Calculated properties

| compound | symmetry | case | functional | remark | result |
|---|---|---|---|---|---|
| HfZr<sub>2</sub>N<sub>3</sub> | Cm | uniaxial [001] strain of -1.2% | PBEsol | - | density of states N(E) averaged over approximately E<sub>F</sub> ± 0.4 eV 0.248 states/eV per atom; elastic strain energy 1.979 meV/atom; uniaxial stress σ (positive in tension) -4.530 GPa |
| YScTa2O8 | P2 | +1.6% uniaxial strain along [010], other dimensions held | PBEsol | doubtful | m<sub>e</sub>* 1.89 m₀ |